Calculated properties

As on N's site next to Li on Ga's site in wurtzite GaN (space group P63mc) (charge -1, spin 1/2, about C3v symmetry, nucleus: Ga with 4 N at 1.89 to 1.97 Å, 3.57 Å from the atom with the most spin, mean of 6 alike) was studied in HSE (remark: the isotropic part lacks core polarization), where its principal ⁶⁹Ga hyperfine value (smallest in size) equals -13.0 MHz, its principal ⁶⁹Ga hyperfine value (middle in size) equals -13.5 MHz and its principal ⁶⁹Ga hyperfine value (largest in size) equals -14.0 MHz.